Q: What does r2SCAN+rVV10 give for layered hexagonal (held flat) GaN with La on 8.33% of the cation sites (clamped to the wurtzite phase's (0001) plane at 0% biaxial strain, one quasi-random Ga44La4N48 cell) (remark: not checked against measurements)?
A: The energy relative to the wurtzite film is 507.7 meV per formula unit.

Task: estimate the DFT-LDA result for planar-constrained hexagonal h-GaN with 33.3% of the cations replaced by In (clamped to the wurtzite phase's (0001) plane at -2% biaxial strain, one quasi-random Ga32In16N48 cell) (remark: not checked against measurements).
Answer: energy relative to the wurtzite film 613.3 meV per formula unit

Q: What does DFT-LDA give for layered hexagonal (held flat) AlN with Lu on 16.7% of the cation sites (clamped to the wurtzite phase's (0001) plane at 0% biaxial strain, one quasi-random Al40Lu8N48 cell) (remark: not checked against measurements)?
A: The energy relative to the wurtzite film is 345.8 meV per formula unit.

Task: estimate the HSE06 on r2SCAN+rVV10 geometries result for planar-constrained hexagonal h-GaN with 8.33% of the cations replaced by Sc (clamped to the wurtzite phase's (0001) plane at -3% biaxial strain, one quasi-random Ga44Sc4N48 cell) (remark: not checked against measurements).
Answer: energy relative to the wurtzite film 630.3 meV per formula unit

Task: estimate the r2SCAN meta-GGA result for layered hexagonal phase of AlN containing magnesium at 25% and tantalum at 12.5% of the cation sites, constrained to stay flat (clamped to the wurtzite phase's (0001) plane at +3% biaxial strain, one quasi-random Al30Mg12Ta6N48 cell) (remark: not checked against measurements).
Answer: energy relative to the wurtzite film 60.3 meV per formula unit

Q: What does r2SCAN meta-GGA give for planar-constrained hexagonal h-Al0.67Sc0.33N with 16.7% of the cations replaced by La (clamped to the wurtzite phase's (0001) plane at -1% biaxial strain, one quasi-random Al24Sc16La8N48 cell) (remark: not checked against measurements)?
A: The energy relative to the wurtzite film is 297.0 meV per formula unit.

Q: What does r2SCAN+rVV10 give for layered hexagonal (held flat) GaN with B on 16.7% of the cation sites (clamped to the wurtzite phase's (0001) plane at +1% biaxial strain, one quasi-random Ga40B8N48 cell) (remark: not checked against measurements)?
A: The energy relative to the wurtzite film is 393.7 meV per formula unit.

Task: estimate the r2SCAN+rVV10 result for layered hexagonal (held flat) AlN with In on 8.33% of the cation sites (clamped to the wurtzite phase's (0001) plane at -2% biaxial strain, one quasi-random Al44In4N48 cell) (remark: not checked against measurements).
Answer: energy relative to the wurtzite film 641.5 meV per formula unit

Task: estimate the DFT (PBEsol) result for layered hexagonal (held flat) Al0.75Sc0.25N with Ga on 8.33% of the cation sites (clamped to the wurtzite phase's (0001) plane at -1% biaxial strain, one quasi-random Al32Sc12Ga4N48 cell) (remark: not checked against measurements).
Answer: energy relative to the wurtzite film 339.5 meV per formula unit

Task: estimate the r2SCAN+rVV10 result for planar-constrained hexagonal h-GaN with 33.3% of the cations replaced by Sc (clamped to the wurtzite phase's (0001) plane at -3% biaxial strain, one quasi-random Ga32Sc16N48 cell) (remark: not checked against measurements).
Answer: energy relative to the wurtzite film 505.1 meV per formula unit

Task: estimate the DFT (PBEsol) result for planar-constrained hexagonal h-AlN with 16.7% of the cations replaced by In (clamped to the wurtzite phase's (0001) plane at +2% biaxial strain, one quasi-random Al40In8N48 cell) (remark: not checked against measurements).
Answer: energy relative to the wurtzite film 336.0 meV per formula unit

Q: What does DFT-LDA give for layered hexagonal (held flat) AlN with Gd on 16.7% of the cation sites (clamped to the wurtzite phase's (0001) plane at +1% biaxial strain, one quasi-random Al40Gd8N48 cell) (remark: not checked against measurements)?
A: The energy relative to the wurtzite film is 334.5 meV per formula unit.

Q: What does r2SCAN meta-GGA give for layered hexagonal (held flat) AlN with Gd on 8.33% of the cation sites (clamped to the wurtzite phase's (0001) plane at -3% biaxial strain, one quasi-random Al44Gd4N48 cell) (remark: not checked against measurements)?
A: The energy relative to the wurtzite film is 632.0 meV per formula unit.

Q: What does r2SCAN meta-GGA give for planar-constrained hexagonal h-GaN with 8.33% of the cations replaced by Y (clamped to the wurtzite phase's (0001) plane at 0% biaxial strain, one quasi-random Ga44Y4N48 cell) (remark: not checked against measurements)?
A: The energy relative to the wurtzite film is 499.1 meV per formula unit.

Q: What does r2SCAN meta-GGA give for planar-constrained hexagonal h-AlN with 33.3% of the cations replaced by Gd (clamped to the wurtzite phase's (0001) plane at +3% biaxial strain, one quasi-random Al32Gd16N48 cell) (remark: not checked against measurements)?
A: The energy relative to the wurtzite film is 238.5 meV per formula unit.

Task: estimate the r2SCAN meta-GGA result for planar-constrained hexagonal h-Al0.67Sc0.33N with 16.7% of the cations replaced by Ga (clamped to the wurtzite phase's (0001) plane at +3% biaxial strain, one quasi-random Al24Sc16Ga8N48 cell) (remark: not checked against measurements).
Answer: energy relative to the wurtzite film 116.7 meV per formula unit

Q: What does DFT (PBEsol) give for planar-constrained hexagonal h-GaN with 16.7% of the cations replaced by Lu (clamped to the wurtzite phase's (0001) plane at 0% biaxial strain, one quasi-random Ga40Lu8N48 cell) (remark: not checked against measurements)?
A: The energy relative to the wurtzite film is 431.2 meV per formula unit.

Task: estimate the DFT-LDA result for planar-constrained hexagonal h-AlN with 25% of the cations replaced by Sc (clamped to the wurtzite phase's (0001) plane at -2% biaxial strain, one quasi-random Al36Sc12N48 cell) (remark: not checked against measurements).
Answer: energy relative to the wurtzite film 394.9 meV per formula unit

Q: What does DFT (PBEsol) give for layered hexagonal (held flat) GaN (clamped to the wurtzite phase's (0001) plane at -3% biaxial strain) (remark: not checked against measurements)?
A: The energy relative to the wurtzite film is 677.0 meV per formula unit.

Q: What does DFT (PBEsol) give for layered hexagonal (held flat) AlN with Ca on 8.33% of the cation sites and Si on 8.33% of the cation sites (clamped to the wurtzite phase's (0001) plane at -2% biaxial strain, one quasi-random Al40Ca4Si4N48 cell) (remark: not checked against measurements)?
A: The energy relative to the wurtzite film is 583.1 meV per formula unit.

Q: What does DFT (PBEsol) give for planar-constrained hexagonal h-Al0.67Sc0.33N with 8.33% of the cations replaced by Y (clamped to the wurtzite phase's (0001) plane at -1% biaxial strain, one quasi-random Al28Sc16Y4N48 cell) (remark: not checked against measurements)?
A: The energy relative to the wurtzite film is 241.2 meV per formula unit.

Q: What does DFT-LDA give for planar-constrained hexagonal h-Al0.67Sc0.33N with 8.33% of the cations replaced by La (clamped to the wurtzite phase's (0001) plane at -1% biaxial strain, one quasi-random Al28Sc16La4N48 cell) (remark: not checked against measurements)?
A: The energy relative to the wurtzite film is 317.9 meV per formula unit.

Task: estimate the DFT (PBEsol) result for hexagonal layered ZnO with the atomic layers fixed flat (clamped to the wurtzite phase's (0001) plane at -2% biaxial strain) (remark: not checked against measurements).
Answer: energy relative to the wurtzite film 367.3 meV per formula unit

Q: What does HSE06 on r2SCAN+rVV10 geometries give for planar-constrained hexagonal h-ZnO with 66.7% of the cations replaced by Mg (clamped to the wurtzite phase's (0001) plane at 0% biaxial strain, one quasi-random Mg32Zn16O48 cell) (remark: not checked against measurements)?
A: The energy relative to the wurtzite film is 169.7 meV per formula unit.

Task: estimate the DFT (PBEsol) result for planar-constrained hexagonal h-GaN with 33.3% of the cations replaced by Y (clamped to the wurtzite phase's (0001) plane at -3% biaxial strain, one quasi-random Ga32Y16N48 cell) (remark: not checked against measurements).
Answer: energy relative to the wurtzite film 395.4 meV per formula unit

Task: estimate the r2SCAN+rVV10 result for layered hexagonal (held flat) AlN with Y on 16.7% of the cation sites (clamped to the wurtzite phase's (0001) plane at +2% biaxial strain, one quasi-random Al40Y8N48 cell) (remark: not checked against measurements).
Answer: energy relative to the wurtzite film 277.3 meV per formula unit

Q: What does r2SCAN+rVV10 give for layered hexagonal phase of AlN containing zinc at 8.33% and silicon at 8.33% of the cation sites, constrained to stay flat (clamped to the wurtzite phase's (0001) plane at +1% biaxial strain, one quasi-random Al40Zn4Si4N48 cell) (remark: not checked against measurements)?
A: The energy relative to the wurtzite film is 383.6 meV per formula unit.

Task: estimate the r2SCAN+rVV10 result for planar-constrained hexagonal h-Al0.75Sc0.25N with 16.7% of the cations replaced by Y (clamped to the wurtzite phase's (0001) plane at +3% biaxial strain, one quasi-random Al28Sc12Y8N48 cell) (remark: not checked against measurements).
Answer: energy relative to the wurtzite film 100.4 meV per formula unit

Q: What does r2SCAN meta-GGA give for planar-constrained hexagonal h-AlN with 33.3% of the cations replaced by In (clamped to the wurtzite phase's (0001) plane at +3% biaxial strain, one quasi-random Al32In16N48 cell) (remark: not checked against measurements)?
A: The energy relative to the wurtzite film is 339.2 meV per formula unit.

Q: What does DFT (PBEsol) give for planar-constrained hexagonal h-GaN with 8.33% of the cations replaced by Gd (clamped to the wurtzite phase's (0001) plane at +1% biaxial strain, one quasi-random Ga44Gd4N48 cell) (remark: not checked against measurements)?
A: The energy relative to the wurtzite film is 442.0 meV per formula unit.

Q: What does r2SCAN meta-GGA give for layered hexagonal (held flat) AlN with B on 16.7% of the cation sites (clamped to the wurtzite phase's (0001) plane at 0% biaxial strain, one quasi-random Al40B8N48 cell) (remark: not checked against measurements)?
A: The energy relative to the wurtzite film is 358.9 meV per formula unit.

Q: What does r2SCAN+rVV10 give for planar-constrained hexagonal h-GaN with 41.7% of the cations replaced by Sc (clamped to the wurtzite phase's (0001) plane at -3% biaxial strain, one quasi-random Ga28Sc20N48 cell) (remark: not checked against measurements)?
A: The energy relative to the wurtzite film is 464.4 meV per formula unit.